According to r²SCAN, CaLaSe2 [R-3m] has an ab-plane ρ × λ of 18.67 10⁻¹⁶ Ω m² and a ρ × λ parallel to the c axis of 26.73 10⁻¹⁶ Ω m². According to LDA+U, Ba2FeO2F2 [I4/mmm] (on the lattice of Sr2FeO2F2) has a magnetization M of 0.57 μB/atom.